compound	space group	method	result
C4H6N6O6	P-1	r2SCAN+rVV10 shifted to the HSE06 gap	refractive index extrapolated to infinite wavelength 1.87; electronic contribution to the dielectric constant 3.51; real part of the complex refractive index at 589 nm 1.98; static electronic birefringence 0.624; optical anisotropy Δn (589 nm) 0.793; Abbe no. 8.9
Li2CaH4	I41/amd	DFT (r2SCAN)	electron DOS effective mass 0.53 m₀; effective density of states in the conduction band at 300 K 9.7e+18 cm^-3; ΔE to next CB 1.66 eV; effective mass of holes 1.3 m₀; valence-band density-of-states effective mass 3.4 m₀; effective density of states in the valence band at 300 K 1.6e+20 cm^-3
Ca2Pd3Ga4	Cmce	DFT (r2SCAN)	enthalpy of formation -0.69 eV per atom
copper gallium sulfide (CuGa5S8)	No. 111	DFT (r2SCAN)	Pugh ratio (K/G) 1.64; longitudinal sound velocity 4.99 km s⁻¹; transverse sound velocity 2.90 km s⁻¹; mean sound velocity vm 3.21 km s⁻¹; Debye temperature TD 349 K; κ_min 0.80 W/mK
C13H12N4O3S	No. 11	r2SCAN+rVV10	ΔE(VB1–VB2) 0.38 eV
SrSn(PO4)2	No. 15	DFT (r2SCAN)	electron band mass 0.68 m₀
La(BH4)3	No. 226	DFT (r2SCAN)	electron band mass 30.00 m₀
cerium yttrium plutonium oxide (CeY2PuO8)	No. 47	r2SCAN shifted to the HSE06 gap	calculated onset energy in excess of the band gap Eg 0.51 eV; energy at which direct absorption first reaches 10 per micrometre 2.22 eV; direct contribution to the absorption coefficient at 589 nm 0.39 per μm; ideal PCE at 0.5 μm absorber thickness (direct transitions only) 15.4 %